Calculated properties

At the HSE06 hybrid DFT level, O on Se's site beside a vacancy of Se across the layer in free-standing monolayer 2H-MoSe2 (remark: such values missed their lab check) shows a transition level above valence band (+1/0) of -0.01 eV, a transition level below conduction band (+1/0) of 1.99 eV, a transition level relative to the vacuum level (+1/0) of -5.73 eV, a transition level above valence band (0/-1) of 1.50 eV, a transition level below conduction band (0/-1) of 0.48 eV and a transition level relative to the vacuum level (0/-1) of -4.22 eV.
At the r2SCAN meta-GGA level, Ta at an interstitial site (Ta_i) in beta-Si3N4 (#176) (ground-state structure at each charge state q) (remark: not checked against measurements) shows a transition level above valence band (+1/0) of 3.03 eV, a pressure coefficient of the transition level's height above the valence band (+1/0) of 2 meV/GPa and a pressure coefficient of the transition level's depth below the conduction band (+1/0) of 13 meV/GPa.
According to DD-r2SCAN, Sb on Ga's site in InGaZnO4 (P2/m) (with its cations ordered, in its lowest form at each charge) (remark: not checked against measurements) has a transition level above valence band (+2/0) of 3.26 eV, a pressure coefficient of the transition level's height above the valence band (+2/0) of 0 meV/GPa and a pressure coefficient of the transition level's depth below the conduction band (+2/0) of 23 meV/GPa.
According to DD-RSH-CAM, S on O's site in ZrO2 (Pca21) (on the 4a site with 3 Zr + 1 O neighbours at a mean 2.23 Å) has a transition level above valence band (+4/+2) of 2.16 eV, a transition level below conduction band (+4/+2) of 4.31 eV, a transition level above valence band (+2/0) of 2.68 eV, a transition level below conduction band (+2/0) of 3.79 eV, a transition level above valence band (0/-1) of 5.74 eV and a transition level below conduction band (0/-1) of 0.73 eV.
According to HSE06 hybrid DFT, Pt on Hf's site in HfZrO4 (Pc) (net spin 1 μB at charge -3 and 0 μB at charge -4) (remark: it has rearranged away from the named sites; one charge is never the lowest (negative U)) has a transition level above valence band (-3/-4) of 3.74 eV and a transition level below conduction band (-3/-4) of 1.88 eV.
At the HSE06 on r2SCAN geometries level, La_i in a-SiN:H ([H] = 20 at.%) (most stable site in each amorphous cell, cell-averaged) (remark: not checked against measurements; the glass is a bond-switching model; the guest binds to a flaw of the glass in some cells) shows a transition level above valence band (+3/+1) of 1.46 eV.
According to dielectric-dependent range-separated hybrid r2SCAN, C_Se in free-standing monolayer 1T-ZrSe2 (remark: a shallow level, mostly set by the cell's size; depends on the cell's size; one charge is never the lowest in HSE06 (negative U); such values missed their lab check) has a transition level above valence band (-1/-2) of 0.74 eV, a transition level below conduction band (-1/-2) of 1.08 eV and a transition level relative to the vacuum level (-1/-2) of -5.76 eV.
Experimentally, Si (Fd-3m) has a defect level below the conduction band of 306.7 meV (for Se, double donor, neutral centre (0/+), isolated, ground state 1s(A1)). According to r2SCAN meta-GGA, substitutional Se (Se_Si) in Si (ground-state structure at each charge state q) has a transition level above valence band (+2/+1) of 0.19 eV, a pressure coefficient of the transition level's height above the valence band (+2/+1) of -3 meV/GPa and a pressure coefficient of the transition level's depth below the conduction band (+2/+1) of -15 meV/GPa.
According to r2SCAN with HSE06 band edges, Pt at an interstitial site (Pt_i) in anatase (TiO2) (remark: a lower state may be missing; spin-orbit coupling matters here, and is left out; less sure for a partly filled d or f shell; an unsure finite-size correction; the host's gap is unsure) has a transition level above valence band (+4/+2) of 1.81 eV and a transition level below conduction band (+4/+2) of 1.82 eV.
According to rev-vdW-DF2, Sn monovacancy in a free-standing SnO monolayer (remark: such values missed their lab check) has a transition level above valence band (-1/-2) of 1.55 eV, a transition level below conduction band (-1/-2) of 1.49 eV and a transition level relative to the vacuum level (-1/-2) of -4.03 eV.
At the DD-RSH-CAM level, a Ga substitutional on Ba (Ga_Ba) in tetragonal BaTiO3 (remark: the perfect host is probably unstable at 0 K; this method missed its lab check) shows a transition level above valence band (+1/-1) of 3.56 eV and a transition level below conduction band (+1/-1) of 0.78 eV.
At the rev-vdW-DF2 level, free-standing 2H-WS2 monolayer with an adsorbed K atom (remark: a shallow level, mostly set by the cell's size; depends on the cell's size; such values missed their lab check) shows a transition level above valence band (+1/0) of 1.50 eV, a transition level below conduction band (+1/0) of 0.37 eV and a transition level relative to the vacuum level (+1/0) of -4.43 eV.
According to dielectric-dependent range-separated hybrid r2SCAN, CO on Se's site in free-standing monolayer InSe (remark: the same atoms are lower as another defect; such values missed their lab check) has a transition level above valence band (+1/0) of 1.26 eV, a transition level below conduction band (+1/0) of 1.91 eV, a transition level relative to the vacuum level (+1/0) of -5.68 eV, a transition level above valence band (0/-1) of 2.75 eV, a transition level below conduction band (0/-1) of 0.43 eV and a transition level relative to the vacuum level (0/-1) of -4.19 eV.
According to G0W0 from r2SCAN + r2SCAN relaxation energies, P at an interstitial site (P_i) in AlN (remark: a lower state may be missing; an unsure finite-size correction; the host's gap may be too narrow; not converged with the cell's size; not checked against measurements) has a transition level above valence band (+3/+1) of 2.35 eV.
According to DD-r2SCAN, an Au substitutional on Ga (Au_Ga) in GaN (ground-state structure at each charge state q) (remark: not checked against measurements) has a transition level above valence band (0/-1) of 1.84 eV, a pressure coefficient of the transition level's height above the valence band (0/-1) of 5 meV/GPa and a pressure coefficient of the transition level's depth below the conduction band (0/-1) of 32 meV/GPa.
At the r2SCAN+rVV10 + SOC level, substitutional Si on the Mo site in freestanding 2H-MoTe2 monolayer (remark: such values missed their lab check) shows a transition level above valence band (0/-1) of 0.59 eV, a transition level below conduction band (0/-1) of 0.45 eV, a transition level relative to the vacuum level (0/-1) of -4.36 eV, a transition level above valence band (-1/-2) of 1.26 eV, a transition level below conduction band (-1/-2) of -0.22 eV and a transition level relative to the vacuum level (-1/-2) of -3.68 eV.
According to r2SCAN meta-GGA, a F–B defect pair (F_C–B_Si) in 4H-SiC (ground-state structure at each charge state q) (remark: its two charges lie on unlike sites or axes; not checked against measurements) has a transition level above valence band (+2/0) of 1.35 eV, a pressure coefficient of the transition level's height above the valence band (+2/0) of 4 meV/GPa and a pressure coefficient of the transition level's depth below the conduction band (+2/0) of -2 meV/GPa.
According to DD-RSH-CAM, Ti on Zn's site in zinc-blende ZnSe (F-43m) (remark: less sure for a partly filled d or f shell; a charge may not be stable; this method missed its lab check) has a transition level above valence band (+2/+1) of 0.30 eV and a transition level below conduction band (+2/+1) of 2.79 eV.
At the rev-vdW-DF2 level, Mo on S's site beside a vacancy of S across the layer in free-standing monolayer 2H-MoS2 (remark: such values missed their lab check) shows a transition level above valence band (+1/0) of 0.27 eV, a transition level below conduction band (+1/0) of 1.46 eV, a transition level relative to the vacuum level (+1/0) of -5.89 eV, a transition level above valence band (0/-1) of 1.86 eV, a transition level below conduction band (0/-1) of -0.14 eV and a transition level relative to the vacuum level (0/-1) of -4.30 eV.
At the DD-RSH-CAM level, a H substitutional on O (H_O) in WO3 (#14) (site 4e (2 × W, mean bond length 1.91 Å)) (remark: a lower state may be missing; a less sure level; this method missed its lab check) shows a transition level above valence band (+1/0) of 3.28 eV and a transition level below conduction band (+1/0) of 0.59 eV.
At the DD-RSH-CAM level, F at an interstitial site (F_i) in GaP (remark: a lower state may be missing; this method missed its lab check) shows a transition level above valence band (+1/-1) of 0.62 eV and a transition level below conduction band (+1/-1) of 1.69 eV.
According to HSE06 hybrid DFT, Ti on Dy's site in Dy2O3 (Ia-3) (on the 8a site with 6 O neighbours at a mean 2.28 Å) (remark: less sure for a partly filled d or f shell; the host's gap may be too narrow; this method missed its lab check) has a transition level above valence band (+1/0) of 3.72 eV and a transition level below conduction band (+1/0) of 1.76 eV.
According to HSE06 hybrid DFT, N on O's site in amorphous Ga-Zn oxide (Ga:Zn = 1:1) (at an O site originally bonded to Ga at 1.84 Å, Ga at 1.86 Å, Zn at 1.94 Å) (remark: a learned potential made the glass; not checked against measurements, and a related check on crystals missed; one site in one model) has a transition level above valence band (+1/-1) of 1.45 eV.
At the HSE06 hybrid DFT level, interstitial Cu in alpha-quartz SiO2 (P3221) (net spin 0 μB at charge +1 and 1 μB at charge 0) (remark: one charge is never the lowest (negative U)) shows a transition level above valence band (+1/0) of 6.50 eV and a transition level below conduction band (+1/0) of 1.32 eV.
According to DD-RSH-CAM + a hydrogenic model with r2SCAN's band mass, a Cl substitutional on As (Cl_As) in InAs (remark: spin-orbit coupling matters here, and is left out; this method missed its lab check) has a transition level above valence band (+2/+1) of 0.52 eV, a transition level below conduction band (+2/+1) of 0.01 eV, a transition level above valence band (+1/0) of 0.53 eV and a transition level below conduction band (+1/0) of 0.00 eV.
At the G0W0 from r2SCAN + r2SCAN+rVV10 relaxation energies level, Ta at an interstitial site (Ta_i) in In4AsP3 (#215) (ordered alloy) (remark: a lower state may be missing; spin-orbit coupling matters here, and is left out; less sure for a partly filled d or f shell; a charge may not be stable; an unsure finite-size correction; not converged with the cell's size; not checked against measurements) shows a transition level above valence band (+5/+4) of 0.30 eV.
According to HSE06 hybrid DFT, S_Ge in free-standing puckered monolayer GeS (remark: one charge is never the lowest in HSE06 (negative U); an unsure charge correction; such values missed their lab check) has a transition level above valence band (-1/-2) of 1.53 eV, a transition level below conduction band (-1/-2) of 0.92 eV and a transition level relative to the vacuum level (-1/-2) of -4.06 eV.
At the dielectric-dependent range-separated hybrid r2SCAN level, a single W vacancy in suspended monolayer 2H-WSe2 subjected to 2% equibiaxial tension (remark: such values missed their lab check) shows a transition level above valence band (+1/0) of 0.34 eV, a transition level below conduction band (+1/0) of 1.95 eV, a transition level relative to the vacuum level (+1/0) of -5.51 eV, a transition level above valence band (0/-1) of 1.33 eV, a transition level below conduction band (0/-1) of 0.96 eV and a transition level relative to the vacuum level (0/-1) of -4.52 eV.
At the DD-RSH-CAM level, interstitial P in rutile GeO2 (P42/mnm) (remark: a lower state may be missing; the host's gap may be too wide; this method missed its lab check) shows a transition level above valence band (+3/+1) of 5.03 eV and a transition level below conduction band (+3/+1) of 0.20 eV.
According to HSE06 hybrid DFT, a H–O defect pair (H_i–O_As) in GaAs (ground-state structure at each charge state q) has a transition level above valence band (+2/0) of 0.42 eV, a pressure coefficient of the transition level's height above the valence band (+2/0) of -72 meV/GPa and a pressure coefficient of the transition level's depth below the conduction band (+2/0) of 190 meV/GPa.
At the HSE06 hybrid DFT level, a Re substitutional on Zn (Re_Zn) in ZnO (remark: spin-orbit coupling matters here, and is left out; less sure for a partly filled d or f shell; the host's gap may be too narrow) shows a transition level above valence band (+3/+2) of 1.93 eV and a transition level below conduction band (+3/+2) of 0.62 eV.
According to r2SCAN with HSE06 band edges, a Bi substitutional on P (Bi_P) in GaAl3P4 (#215) (ordered alloy) (remark: spin-orbit coupling matters here, and is left out) has a transition level above valence band (+1/0) of 0.31 eV and a transition level below conduction band (+1/0) of 1.99 eV.